DFT results

* Ba/Ta co-substituted anatase TiO₂ with 1 Ba and 2 Ta on the Ti sublattice per 8 f.u., most stable of the configurations tested, unstressed, P2 space group: r2SCAN+rVV10 (remark: not checked against measurements) average bond length at the Ti sites 1.914 Å, CN_eff(Ti) 5.2, average bond length at the Ta sites 1.973 Å, CN_eff(Ta) 5.9, average bond length at the Ba sites 2.598 Å, CN_eff(Ba) 6
* anatase-phase TiO₂, pseudomorphic (001) layer, equibiaxial strain -1%, crystal symmetry I41/amd: r2SCAN+rVV10 (remark: not checked against measurements) average bond length at the Ti sites 1.938 Å, minimum Ti bond distance d_min 1.916 Å, CN_eff(Ti) 5.9, maximum deviation of titanium from its ideal crystallographic position 0.00 Å, maximum deviation of oxygen from its ideal crystallographic position 0.02 Å
* Ga-doped rutile TiO₂ with 2 Ga replacing Ti and 1 O vacancy per 12 formula units, most stable configuration found, fully relaxed cell, orthorhombic Pmm2: r2SCAN+rVV10 (remark: not checked against measurements) average bond length at the Ti sites 1.947 Å, minimum Ti bond distance d_min 1.817 Å, CN_eff(Ti) 5.8, maximum deviation of titanium from its ideal crystallographic position 0.39 Å, average bond length at the Ga sites 1.909 Å, minimum Ga bond distance d_min 1.868 Å
* rutile TiO2 with 2 In for Ti and 2 Ta for Ti in 8 formula units, lowest arrangement found, stress-free, space group Ima2: r2SCAN+rVV10 (remark: not checked against measurements) average bond length at the Ti sites 1.949 Å, minimum Ti bond distance d_min 1.870 Å, CN_eff(Ti) 5.6, maximum deviation of titanium from its ideal crystallographic position 0.18 Å, average bond length at the Ta sites 1.981 Å, minimum Ta bond distance d_min 1.927 Å
* rutile TiO₂/SiO₂ (100) superlattice, 2 and 2 cation planes in turn, stress-free, space group Pmn21: r2SCAN+rVV10 (remark: not checked against measurements) average bond length at the Ti sites 1.927 Å, minimum Ti bond distance d_min 1.877 Å, CN_eff(Ti) 5.8, maximum deviation of titanium from its ideal crystallographic position 0.13 Å, average bond length at the Si sites 1.804 Å, minimum Si bond distance d_min 1.775 Å
* anatase-phase TiO₂ with 1 Sr substituted for Ti and 2 H inserted interstitially in a cell of 8 formula units, most stable of the configurations tested, unstressed, P2 space group: r2SCAN+rVV10 (remark: not checked against measurements) average bond length at the Ti sites 1.931 Å, CN_eff(Ti) 5.6, average bond length at the Sr sites 2.468 Å, CN_eff(Sr) 5.9, average bond length at the H sites 0.974 Å, CN_eff(H) 1
* anatase TiO₂ supercell of 16 formula units with 2 Ti replaced by Dy and 1 O vacancy, most stable of the configurations tested, unstressed, P1 space group: r2SCAN+rVV10 (remark: not checked against measurements; the anatase cell is probably only metastable) average bond length at the Ti sites 1.934 Å, minimum Ti bond distance d_min 1.814 Å, CN_eff(Ti) 5.6, maximum deviation of titanium from its ideal crystallographic position 0.38 Å, average bond length at the Dy sites 2.207 Å, minimum Dy bond distance d_min 2.104 Å
* anatase-phase TiO₂, (001) film, in-plane lattice fixed 50% of the way from stress-free to that of SrVO₃, I41/amd structure: r2SCAN+rVV10 (remark: not checked against measurements) average bond length at the Ti sites 1.949 Å, minimum Ti bond distance d_min 1.937 Å, CN_eff(Ti) 6, maximum deviation of titanium from its ideal crystallographic position 0.00 Å, maximum deviation of oxygen from its ideal crystallographic position 0.01 Å
* phosphorus- and nitrogen-doped TiO₂ anatase (2 P in place of titanium and 2 N in place of oxygen in 8 formula units), most stable of the configurations tested, unstressed, P21 space group: r2SCAN+rVV10 (remark: not checked against measurements) average bond length at the Ti sites 1.932 Å, minimum Ti bond distance d_min 1.790 Å, CN_eff(Ti) 5.4, maximum deviation of titanium from its ideal crystallographic position 0.27 Å, average bond length at the P sites 1.584 Å, minimum P bond distance d_min 1.544 Å
* Al/V co-substituted anatase TiO₂ with 1 Al and 1 V on the Ti sublattice per 16 f.u., most stable of the configurations tested, unstressed, P1 space group: r2SCAN+rVV10 (remark: not checked against measurements) average bond length at the Ti sites 1.941 Å, minimum Ti bond distance d_min 1.840 Å, CN_eff(Ti) 5.9, maximum deviation of titanium from its ideal crystallographic position 0.13 Å, average bond length at the V sites 1.839 Å, minimum V bond distance d_min 1.724 Å
* anatase TiO2 with 1 Ba for Ti and 2 F for O in 8 formula units, lowest arrangement found, stress-free, space group P-42m: r2SCAN+rVV10 (remark: not checked against measurements) average bond length at the Ti sites 1.925 Å, minimum Ti bond distance d_min 1.822 Å, CN_eff(Ti) 5.7, maximum deviation of titanium from its ideal crystallographic position 0.33 Å, average bond length at the Ba sites 2.594 Å, minimum Ba bond distance d_min 2.581 Å
* brookite-phase TiO₂ with 2 lutetium substituted for titanium and 1 oxygen vacancy for every 8 formula units, most stable configuration found, cell and ions fully relaxed, P1̄ symmetry: r2SCAN+rVV10 (remark: not checked against measurements; the brookite cell is partly reconstructed; the brookite cell's phonons weren't tested) average bond length at the Ti sites 1.915 Å, CN_eff(Ti) 5.1, average bond length at the Lu sites 2.226 Å, CN_eff(Lu) 6.8
* TiO₂ in the anatase structure with Ti-site substitution of 6 Sn per 8 f.u., SG C2/m, 1 SQS cell, unstressed: r2SCAN+rVV10 (remark: not checked against measurements) average bond length at the Ti sites 1.969 Å, minimum Ti bond distance d_min 1.931 Å, CN_eff(Ti) 6, maximum deviation of titanium from its ideal crystallographic position 0.07 Å, average bond length at the Sn sites 2.052 Å, minimum Sn bond distance d_min 2.015 Å
* (Ta + N)-doped rutile TiO₂ (16-f.u. cell, 1 Ti replaced with Ta, 1 O replaced with N), most stable configuration found, cell and ions fully relaxed, Cm symmetry: r2SCAN+rVV10 (remark: not checked against measurements) average bond length at the Ti sites 1.958 Å, minimum Ti bond distance d_min 1.865 Å, CN_eff(Ti) 5.9, maximum deviation of titanium from its ideal crystallographic position 0.09 Å, average bond length at the Ta sites 1.975 Å, minimum Ta bond distance d_min 1.951 Å